r²SCAN predicts that an O atom (bonded to 4 Zn; 3.17 Å from the defect) at an O vacancy (charge 0; the missing O was bonded to 4 Zn; nearest metals Zn at 1.6 Å, Zn at 1.7 Å, Zn at 1.7 Å, Zn at 2.0 Å and Zn at 3.1 Å) in Ga-Zn-O in the amorphous phase (Ga:Zn at. ratio 1:5) (remark: not checked against measurements; a learned potential made the glass; with the core hole its sign may differ) has an O 1s binding energy shift in the initial-state approximation, relative to the O mean in the pristine film of 0.50 eV and an initial-state ΔBE(O 1s) vs. the same atom without the defect of -0.04 eV.